DFT results

Compound  Symmetry  System  Theory  Distance from the C atom to its nearest neighbour, O (charge +2) [Å]  Displacement of the C atom from the lattice site (charge +2) [Å]  Distance from the C atom to its nearest neighbour, O (charge 0) [Å]  Displacement of the C atom from the lattice site (charge 0) [Å]
cubic SrTiO3  Pm-3m  C on Sr's site  DD-RSH-CAM  1.26  1.72  1.33  1.21